Simulation summary

Formula & Symmetry & Method & Result \\
\hline
Au$_{4}$GaSn & C2/m, #12 & r2SCAN & n(Au 5d) per atom summed over filled states 9.7; occupied Au 5d band center relative to the Fermi level -4.68 eV; n(Ga 4s) per atom summed over filled states 1.4; occupied Ga 4s band center relative to the Fermi level -6.29 eV; n(Ga 4p) per atom summed over filled states 2.3; occupied Ga 4p band center relative to the Fermi level -3.99 eV \\
Ba$_{7}$LaRh$_{3}$ & R3m, #160 & r2SCAN+rVV10 & n(Rh 4d) per atom summed over filled states 8.9; occupied Rh 4d band center relative to the Fermi level -1.91 eV \\
BaTi$_{4}$O$_{9}$ & Pmmn, #59 & r2SCAN & n(Ba 5p) per atom summed over filled states 5.9; barycentre of the filled part of the Ba 5p band referenced to the valence band edge E$_{v}$ -10.80 eV; n(Ti 3d) per atom summed over filled states 2.0; barycentre of the filled part of the Ti 3d band referenced to the valence band edge E$_{v}$ -3.00 eV; n(O 2p) per atom summed over filled states 4.9; barycentre of the filled part of the O 2p band referenced to the valence band edge E$_{v}$ -2.14 eV \\
CaLa$_{2}$N$_{2}$ & Immm, #71 & r2SCAN & n(La 5d) per atom summed over filled states 1.7; occupied La 5d band center relative to the Fermi level -2.47 eV; n(La 4f) per atom summed over filled states 0.2; occupied La 4f band center relative to the Fermi level -2.47 eV; n(N 2p) per atom summed over filled states 4.1; occupied N 2p band center relative to the Fermi level -2.93 eV \\
Fr$_{5}$Br$_{4}$F & I4, #79 & r2SCAN+rVV10 & n(Br 4p) per atom summed over filled states 5.8; barycentre of the filled part of the Br 4p band referenced to the valence band edge E$_{v}$ -0.33 eV; n(F 2p) per atom summed over filled states 5.8; barycentre of the filled part of the F 2p band referenced to the valence band edge E$_{v}$ -1.07 eV \\
BaNiIrAs$_{2}$ & I-4m2, #119 & r2SCAN & n(Ba 5p) per atom summed over filled states 6.0; occupied Ba 5p band center relative to the Fermi level -14.12 eV; n(Ni 3d) per atom summed over filled states 8.8; occupied Ni 3d band center relative to the Fermi level -2.40 eV; n(Ir 5d) per atom summed over filled states 8.0; occupied Ir 5d band center relative to the Fermi level -3.56 eV \\
Cs$_{3}$K$_{2}$UO$_{6}$ & C2/m, #12 & r2SCAN & n(U 5f) per atom summed over filled states 2.5; occupied U 5f band center relative to the Fermi level -1.51 eV; n(O 2p) per atom summed over filled states 4.8; occupied O 2p band center relative to the Fermi level -1.47 eV \\
VW4Mo & P-3m1 & r2SCAN & n(V 3d) per atom summed over filled states 3.8; occupied V 3d band center relative to the Fermi level -1.94 eV; n(W 5d) per atom summed over filled states 4.9; occupied W 5d band center relative to the Fermi level -2.91 eV; n(Mo 4d) per atom summed over filled states 5.3; occupied Mo 4d band center relative to the Fermi level -2.85 eV \\
NbMnAs & Pnma, #62 & r2SCAN & n(Nb 4d) per atom summed over filled states 4.5; occupied Nb 4d band center relative to the Fermi level -2.87 eV; n(Mn 3d) per atom summed over filled states 5.8; occupied Mn 3d band center relative to the Fermi level -2.50 eV; n(As 4s) per atom summed over filled states 1.5; occupied As 4s band center relative to the Fermi level -12.90 eV \\
C8H16Ba2O14 & P-1 & r2SCAN+rVV10 & n(O 2p) per atom summed over filled states 4.9; barycentre of the filled part of the O 2p band referenced to the valence band edge E$_{v}$ -3.11 eV \\
Sc$_{2}$PdPtSb$_{2}$ & Pm, #6 & r2SCAN & n(Sb 5s) per atom summed over filled states 1.6; barycentre of the filled part of the Sb 5s band referenced to the valence band edge E$_{v}$ -10.30 eV; n(Sb 5p) per atom summed over filled states 3.8; barycentre of the filled part of the Sb 5p band referenced to the valence band edge E$_{v}$ -3.62 eV \\
V$_{3}$P & I-4, #82 & r2SCAN & n(V 3d) per atom summed over filled states 4.0; occupied V 3d band center relative to the Fermi level -1.84 eV; n(P 3p) per atom summed over filled states 3.8; occupied P 3p band center relative to the Fermi level -5.09 eV \\
MnNb$_{2}$O$_{6}$ & Pbcn, #60 & r2SCAN+U & n(Mn 3d) per atom summed over filled states 5.1; barycentre of the filled part of the Mn 3d band referenced to the valence band edge E$_{v}$ -2.14 eV; n(Nb 4d) per atom summed over filled states 2.5; barycentre of the filled part of the Nb 4d band referenced to the valence band edge E$_{v}$ -4.75 eV; n(O 2p) per atom summed over filled states 4.9; barycentre of the filled part of the O 2p band referenced to the valence band edge E$_{v}$ -3.57 eV \\
Cl2 Cu1 H4 O4 Pb2 & P4mm, no. 99 & r2SCAN+U+rVV10 & n(O 2p) per atom summed over filled states 5.0; barycentre of the filled part of the O 2p band referenced to the valence band edge E$_{v}$ -3.38 eV; n(H 1s) per atom summed over filled states 0.3; barycentre of the filled part of the H 1s band referenced to the valence band edge E$_{v}$ -5.88 eV; n(Cl 3p) per atom summed over filled states 5.6; barycentre of the filled part of the Cl 3p band referenced to the valence band edge E$_{v}$ -1.80 eV \\
FrTl2In & P21/m & r2SCAN & n(Tl 6s) per atom summed over filled states 1.6; occupied Tl 6s band center relative to the Fermi level -5.98 eV; n(Tl 6p) per atom summed over filled states 1.8; occupied Tl 6p band center relative to the Fermi level -2.41 eV; n(In 5s) per atom summed over filled states 1.3; occupied In 5s band center relative to the Fermi level -4.86 eV \\
Li2PbPaBr8 & P-1 & r2SCAN+rVV10 & n(Br 4p) per atom summed over filled states 5.4; barycentre of the filled part of the Br 4p band referenced to the valence band edge E$_{v}$ -3.27 eV \\